crystal  symmetry  case  theory  remark  result
(001)-oriented Co<sub>2</sub>ThSi<sub>2</sub> surface  I4/mmm  -  PET-MAD, on structures that it relaxed and DFT didn't  on the Th side of (001), with the saddle 1.20 eV below the gas  barrier to splitting gaseous N2 by a learned potential, which relaxed the structures 0.00 eV
(104)-oriented Pt<sub>2</sub>Ir<sub>2</sub>OsNi<sub>3</sub> surface  P4/mmm  -  PET-MAD, on structures that it relaxed and DFT didn't  on (104), nearest to Ni  barrier to splitting gaseous N2 by a learned potential, which relaxed the structures 1.57 eV; barrier to splitting adsorbed N2 by a learned potential, which relaxed the structures 2.09 eV; transition-state energy for splitting N2 by a learned potential, which relaxed the structures 1.57 eV
(11-21)-oriented OsYSi surface  P-62m  -  PET-MAD, on structures that it relaxed and DFT didn't  on the YSi side of (11−21), with the saddle 0.04 eV below the gas  barrier to splitting gaseous N2 by a learned potential, which relaxed the structures 0.00 eV
Y6FeSb2  Pmm2  (001) surface  PET-MAD (on structures that it relaxed, not DFT)  -  barrier to splitting gaseous N2 by a learned potential, which relaxed the structures 0.00 eV; barrier to splitting adsorbed N2 by a learned potential, which relaxed the structures 0.80 eV